Formula & Symmetry & Method & ΔH$_{f}$ [eV atom⁻¹] \\
\hline
Y$_{2}$MgSn$_{2}$ & P4/mbm & r2SCAN & -0.73 \\
Hf$_{4}$InC$_{2}$ & Cmcm & r2SCAN & -0.69 \\
Mg$_{2}$NbN$_{3}$ & C2/c & r2SCAN & -1.24 \\
La$_{4}$Ga$_{3}$Ge & Pmm2 & r2SCAN & -0.78 \\